Computed values

HSE06 on r2SCAN geometries gives an O atom (bonded to 3 Ga at 1.85 to 1.99 Å) in amorphous-phase InGaZnO4 (sample 2, generated by quenching, no defect introduced) (remark: such values missed their lab check; a learned potential made the glass) a quadrupole coupling C_Q of ¹⁷O of -2.96 MHz.